Simulation summary

In2Ti2Nb2N3 in P-3m1; r2SCAN meta-GGA; mean surface energy of the equilibrium shape 1.03 J/m²; share of the equilibrium shape on its main form of face 73 %; flatness of the equilibrium shape 1.38; elongation of the equilibrium shape 1; sphericity of the equilibrium shape 0.83; formation energy of a 5 nm particle -1.023 eV per atom